Calculations on a Zn atom (bonded to 4 O; 3.86 Å from the defect) at an O vacancy holding one H (charge +1; as H on metal; the missing O was bonded to 2 In and 2 Zn; nearest metals Zn at 1.9 Å, Zn at 1.9 Å, In at 2.1 Å, In at 2.5 Å and Zn at 3.7 Å) in a-InGaZnO (In:Ga:Zn = 3:1:1) with r2SCAN meta-GGA (remark: not checked against measurements; a learned potential made the glass; without the cell's charged background, about 0.2 eV higher per unit of positive charge; with the core hole its sign may differ) yield an initial-state Zn 1s core-level binding energy shift relative to the Zn average in the defect-free film of -0.33 eV and a change in the atom's initial-state Zn 1s binding energy on introducing the defect of 0.00 eV. With r2SCAN meta-GGA, we obtain for a Zn atom (neighbours O at 1.86, 1.94, 2.19 and 2.26 Å; nearest metal Zn at 2.84 Å; 2.59 Å from the defect) at interstitial H (charge +1; as a hydroxyl; nearest metals Zn at 2.5 Å, Ga at 2.5 Å, Zn at 2.5 Å, Zn at 2.6 Å and Zn at 2.7 Å) in gallium zinc oxide (amorphous, 1 Ga per 5 Zn) (remark: not checked against measurements; a learned potential made the glass; without the cell's charged background, about 0.2 eV higher per unit of positive charge; with the core hole its sign may differ) an initial-state Zn 1s core-level binding energy shift relative to the Zn average in the defect-free film of 0.69 eV and a change in the atom's initial-state Zn 1s binding energy on introducing the defect of 0.73 eV. With r2SCAN meta-GGA, we obtain for a Zn atom (bonded to 4 O; 2.44 Å from the defect) at interstitial H (charge -1; as H on metal; nearest metals Zn at 1.6 Å, Zn at 2.0 Å, Zn at 2.4 Å, Ga at 2.5 Å and Ga at 2.9 Å) in amorphous Ga-Zn oxide (Ga:Zn = 1:2) (remark: not checked against measurements; a learned potential made the glass; usually not the lowest form at this charge; includes a lasting rearrangement of the glass; without the cell's charged background, about 0.2 eV higher per unit of positive charge; with the core hole its sign may differ) an initial-state Zn 1s core-level binding energy shift relative to the Zn average in the defect-free film of 0.12 eV and a change in the atom's initial-state Zn 1s binding energy on introducing the defect of 0.28 eV. Calculations on a Zn atom (bonded to 4 O; 3.89 Å from the defect) at interstitial H (charge -1; as a hydroxyl; nearest metals Zn at 2.4 Å, Zn at 2.4 Å, Zn at 2.7 Å, Zn at 2.8 Å and Zn at 2.9 Å) in amorphous In-Zn oxide (In:Zn = 1:3) with r2SCAN meta-GGA (remark: not checked against measurements; a learned potential made the glass; it may ionize in a larger cell; metals trap two of the electrons, and in HSE06 such forms are almost never as stable as charge +1; includes a lasting rearrangement of the glass; without the cell's charged background, about 0.2 eV higher per unit of positive charge; with the core hole its sign may differ) yield an initial-state Zn 1s core-level binding energy shift relative to the Zn average in the defect-free film of -0.31 eV and a change in the atom's initial-state Zn 1s binding energy on introducing the defect of 0.00 eV. With r2SCAN meta-GGA, we obtain for a Zn atom (bonded to 5 O; to 4 O without the defect; 2.56 Å from the defect) at interstitial H (charge -1; as a hydroxyl; nearest metals Zn at 2.3 Å, Zn at 2.4 Å, Zn at 2.5 Å, Zn at 2.6 Å and In at 2.8 Å) in amorphous In-Ga-Zn oxide (In:Ga:Zn = 2:1:3) (remark: not checked against measurements; a learned potential made the glass; metals trap two of the electrons, and in HSE06 such forms are almost never as stable as charge +1; includes a lasting rearrangement of the glass; without the cell's charged background, about 0.2 eV higher per unit of positive charge; with the core hole its sign may differ) an initial-state Zn 1s core-level binding energy shift relative to the Zn average in the defect-free film of 0.08 eV and a change in the atom's initial-state Zn 1s binding energy on introducing the defect of -0.19 eV. Calculations on a Zn atom (bonded to 4 O; 3.90 Å from the defect) at an O vacancy (charge +2; the missing O was bonded to 2 Ga and 1 Zn; nearest metals Zn at 1.5 Å, Ga at 2.1 Å, Ga at 2.9 Å, Zn at 3.1 Å and Ga at 3.3 Å) in gallium zinc oxide (amorphous, 1 Ga per 1 Zn) with r2SCAN meta-GGA (remark: not checked against measurements; a learned potential made the glass; includes a lasting rearrangement of the glass; without the cell's charged background, about 0.2 eV higher per unit of positive charge; with the core hole its sign may differ) yield an initial-state Zn 1s core-level binding energy shift relative to the Zn average in the defect-free film of -0.03 eV and a change in the atom's initial-state Zn 1s binding energy on introducing the defect of -0.07 eV. Calculations on a Zn atom (bonded to 4 O; 3.16 Å from the defect) at interstitial H (charge +1; as a hydroxyl; nearest metals Ga at 2.3 Å, Zn at 2.4 Å, Zn at 2.5 Å, Zn at 2.7 Å and Ga at 2.9 Å) in a-InGaZnO (In:Ga:Zn = 1:3:2) with r2SCAN meta-GGA (remark: not checked against measurements; a learned potential made the glass; includes a lasting rearrangement of the glass; without the cell's charged background, about 0.2 eV higher per unit of positive charge; with the core hole its sign may differ) yield an initial-state Zn 1s core-level binding energy shift relative to the Zn average in the defect-free film of 0.21 eV and a change in the atom's initial-state Zn 1s binding energy on introducing the defect of 0.21 eV. With r2SCAN meta-GGA, we obtain for a Zn atom (bonded to 4 O; 3.08 Å from the defect) at an O vacancy (charge 0; the missing O was bonded to 2 Ga and 1 Zn; nearest metals Ga at 1.0 Å, Ga at 2.0 Å, Zn at 2.4 Å, Zn at 3.1 Å and Zn at 3.6 Å) in amorphous In-Ga-Zn oxide (In:Ga:Zn = 1:3:6) (remark: not checked against measurements; a learned potential made the glass; with the core hole its sign may differ) an initial-state Zn 1s core-level binding energy shift relative to the Zn average in the defect-free film of -0.14 eV and a change in the atom's initial-state Zn 1s binding energy on introducing the defect of -0.09 eV. Calculations on a Zn atom (bonded to 5 O; 3.93 Å from the defect) at an O vacancy with one H 2.6 Å away (charge -1; as H on metal; the missing O was bonded to 2 In and 2 Zn; the metals nearest to the vacant site are In at 1.6 Å, In at 2.0 Å, Zn at 2.2 Å, Zn at 2.3 Å and Ga at 3.4 Å) in reduced-density amorphous InGaZnO4 (ρ = 5.24 g cm⁻³) with r2SCAN meta-GGA (remark: not checked against measurements; a learned potential made the glass; metals trap two of the electrons, and in HSE06 such forms are almost never as stable as charge +1; without the cell's charged background, about 0.2 eV higher per unit of positive charge; with the core hole its sign may differ) yield an initial-state Zn 1s core-level binding energy shift relative to the Zn average in the defect-free film of 0.01 eV and a change in the atom's initial-state Zn 1s binding energy on introducing the defect of 0.02 eV. Calculations on a Zn atom (bonded to 4 O and 1 H; to 4 O without the defect; 2.00 Å from the defect) at interstitial H (charge -1; as H on metal; nearest metals In at 1.9 Å, Zn at 2.0 Å, In at 2.2 Å, In at 3.2 Å and In at 3.2 Å) in indium zinc oxide (amorphous, 1 In per 2 Zn) with r2SCAN meta-GGA (remark: not checked against measurements; a learned potential made the glass; usually not the lowest form at this charge; without the cell's charged background, about 0.2 eV higher per unit of positive charge; with the core hole its sign may differ) yield an initial-state Zn 1s core-level binding energy shift relative to the Zn average in the defect-free film of 0.13 eV and a change in the atom's initial-state Zn 1s binding energy on introducing the defect of 0.02 eV. Calculations on a Zn atom (bonded to 4 O; 3.42 Å from the defect) at an O vacancy (charge 0; the missing O was bonded to 3 Ga; nearest metals Ga at 1.6 Å, Ga at 1.7 Å, Zn at 3.4 Å, Zn at 3.4 Å and Ga at 3.5 Å) in gallium zinc oxide (amorphous, 2 Ga per 1 Zn) with r2SCAN meta-GGA (remark: not checked against measurements; a learned potential made the glass; includes a lasting rearrangement of the glass; with the core hole its sign may differ) yield an initial-state Zn 1s core-level binding energy shift relative to the Zn average in the defect-free film of -0.15 eV and a change in the atom's initial-state Zn 1s binding energy on introducing the defect of 0.09 eV. With r2SCAN meta-GGA, we obtain for a Zn atom (bonded to 4 O; 3.87 Å from the defect) at interstitial H (charge -1; as H on metal; nearest metals In at 1.9 Å, In at 2.0 Å, In at 2.8 Å, Zn at 3.0 Å and In at 3.2 Å) in amorphous In-Zn oxide (In:Zn = 5:1) (remark: not checked against measurements; a learned potential made the glass; usually not the lowest form at this charge; includes a lasting rearrangement of the glass; without the cell's charged background, about 0.2 eV higher per unit of positive charge; with the core hole its sign may differ) an initial-state Zn 1s core-level binding energy shift relative to the Zn average in the defect-free film of -0.28 eV and a change in the atom's initial-state Zn 1s binding energy on introducing the defect of 0.00 eV. Calculations on a Zn atom (with a share of the trapped electrons; neighbours O at 1.95, 1.96 and 2.01 Å; nearest metal In at 2.77 Å; 2.07 Å from the defect) at an O vacancy (charge 0; the missing O was bonded to 2 In and 2 Zn; nearest metals In at 1.7 Å, Zn at 1.9 Å, Zn at 2.1 Å, In at 2.9 Å and Zn at 3.2 Å) in indium zinc oxide (amorphous, 1 In per 5 Zn) with r2SCAN meta-GGA (remark: not checked against measurements; a learned potential made the glass; it may ionize in a larger cell; with the core hole its sign may differ) yield an initial-state Zn 1s core-level binding energy shift relative to the Zn average in the defect-free film of 0.62 eV and a change in the atom's initial-state Zn 1s binding energy on introducing the defect of 0.79 eV. With r2SCAN meta-GGA, we obtain for a Zn atom (bonded to 4 O; to 5 O without the defect; 3.71 Å from the defect) at an O vacancy holding one H (charge +1; as H on metal; the missing O was bonded to 3 Ga; nearest metals Ga at 1.6 Å, Ga at 2.0 Å, Ga at 3.0 Å, Ga at 3.1 Å and Zn at 3.3 Å) in gallium zinc oxide (amorphous, 5 Ga per 1 Zn) (remark: not checked against measurements; a learned potential made the glass; includes a lasting rearrangement of the glass; without the cell's charged background, about 0.2 eV higher per unit of positive charge; with the core hole its sign may differ) an initial-state Zn 1s core-level binding energy shift relative to the Zn average in the defect-free film of -0.02 eV and a change in the atom's initial-state Zn 1s binding energy on introducing the defect of 0.10 eV. With r2SCAN meta-GGA, we obtain for a Zn atom (bonded to 5 O; 3.79 Å from the defect) at an O vacancy holding one H (charge -1; as H on metal; the missing O was bonded to 1 In and 2 Ga; nearest metals Ga at 1.9 Å, In at 2.0 Å, Ga at 2.5 Å, Zn at 2.7 Å and In at 3.1 Å) in a-InGaZnO (In:Ga:Zn = 1:2:1) (remark: not checked against measurements; a learned potential made the glass; metals trap two of the electrons, and in HSE06 such forms are almost never as stable as charge +1; includes a lasting rearrangement of the glass; without the cell's charged background, about 0.2 eV higher per unit of positive charge; with the core hole its sign may differ) an initial-state Zn 1s core-level binding energy shift relative to the Zn average in the defect-free film of -0.34 eV and a change in the atom's initial-state Zn 1s binding energy on introducing the defect of 0.07 eV. With r2SCAN meta-GGA, we obtain for a Zn atom (bonded to 4 O; 3.73 Å from the defect) at an O vacancy with two H 2.1 and 4.1 Å away (charge +2; as one H on metal and a hydroxyl; the missing O was bonded to 1 In and 2 Ga; the metals nearest to the vacant site are Ga at 2.4 Å, In at 2.5 Å, Ga at 2.6 Å, In at 3.2 Å and In at 3.3 Å) in amorphous In-Ga-Zn oxide (In:Ga:Zn = 3:2:1) (remark: not checked against measurements; a learned potential made the glass; without the cell's charged background, about 0.2 eV higher per unit of positive charge; with the core hole its sign may differ) an initial-state Zn 1s core-level binding energy shift relative to the Zn average in the defect-free film of 0.28 eV and a change in the atom's initial-state Zn 1s binding energy on introducing the defect of 0.18 eV. With r2SCAN meta-GGA, we obtain for a Zn atom (bonded to 4 O; 3.31 Å from the defect) at interstitial H (charge +1; as a hydroxyl; nearest metals Ga at 2.5 Å, Zn at 2.6 Å, Ga at 2.7 Å, In at 2.7 Å and In at 2.8 Å) in a-InGaZnO (In:Ga:Zn = 1:1:2) (remark: not checked against measurements; a learned potential made the glass; includes a lasting rearrangement of the glass; without the cell's charged background, about 0.2 eV higher per unit of positive charge; with the core hole its sign may differ) an initial-state Zn 1s core-level binding energy shift relative to the Zn average in the defect-free film of 0.12 eV and a change in the atom's initial-state Zn 1s binding energy on introducing the defect of -0.01 eV. Calculations on a Zn atom (bonded to 4 O; to 5 O without the defect; 3.99 Å from the defect) at an O vacancy holding two H (charge 0; as two H on metals; the missing O was bonded to 2 In and 1 Zn; nearest metals Zn at 2.0 Å, In at 2.1 Å, Zn at 2.9 Å, In at 3.1 Å and Zn at 3.4 Å) in a-InGaZnO (In:Ga:Zn = 2:1:2) with r2SCAN meta-GGA (remark: not checked against measurements; a learned potential made the glass; includes a lasting rearrangement of the glass; with the core hole its sign may differ) yield an initial-state Zn 1s core-level binding energy shift relative to the Zn average in the defect-free film of -0.09 eV and a change in the atom's initial-state Zn 1s binding energy on introducing the defect of 0.08 eV. With r2SCAN meta-GGA, we obtain for a Zn atom (bonded to 4 O; 3.37 Å from the defect) at an O vacancy holding one H (charge +1; as H on metal; the missing O was bonded to 1 In and 2 Zn; nearest metals Zn at 1.7 Å, Zn at 1.9 Å, In at 2.2 Å, Zn at 3.3 Å and Zn at 3.5 Å) in indium zinc oxide (amorphous, 1 In per 1 Zn) (remark: not checked against measurements; a learned potential made the glass; without the cell's charged background, about 0.2 eV higher per unit of positive charge; with the core hole its sign may differ) an initial-state Zn 1s core-level binding energy shift relative to the Zn average in the defect-free film of -0.03 eV and a change in the atom's initial-state Zn 1s binding energy on introducing the defect of 0.00 eV. With r2SCAN meta-GGA, we obtain for a Zn atom (neighbours O at 1.96, 1.98 and 2.00 Å; H at 1.64 Å; nearest metal Zn at 3.05 Å; 1.64 Å from the defect) at interstitial H (charge -1; as H on metal; nearest metals Zn at 1.6 Å, Zn at 1.8 Å, Zn at 3.0 Å, Zn at 3.6 Å and Ga at 3.7 Å) in amorphous In-Ga-Zn oxide (In:Ga:Zn = 3:1:2) (remark: not checked against measurements; a learned potential made the glass; usually not the lowest form at this charge; includes a lasting rearrangement of the glass; without the cell's charged background, about 0.2 eV higher per unit of positive charge; with the core hole its sign may differ) an initial-state Zn 1s core-level binding energy shift relative to the Zn average in the defect-free film of 0.36 eV and a change in the atom's initial-state Zn 1s binding energy on introducing the defect of 0.11 eV. With r2SCAN meta-GGA, we obtain for a Zn atom (bonded to 5 O; to 4 O without the defect; 2.34 Å from the defect) at an O vacancy with one H 3.7 Å away (charge -1; as H on metal; the missing O was bonded to 2 In and 2 Zn; the metals nearest to the vacant site are Zn at 1.8 Å, In at 2.0 Å, Zn at 2.3 Å, In at 2.7 Å and In at 3.4 Å) in a-InGaZnO (In:Ga:Zn = 5:1:6) (remark: not checked against measurements; a learned potential made the glass; it may ionize in a larger cell; metals trap two of the electrons, and in HSE06 such forms are almost never as stable as charge +1; without the cell's charged background, about 0.2 eV higher per unit of positive charge; with the core hole its sign may differ) an initial-state Zn 1s core-level binding energy shift relative to the Zn average in the defect-free film of 0.08 eV and a change in the atom's initial-state Zn 1s binding energy on introducing the defect of -0.13 eV.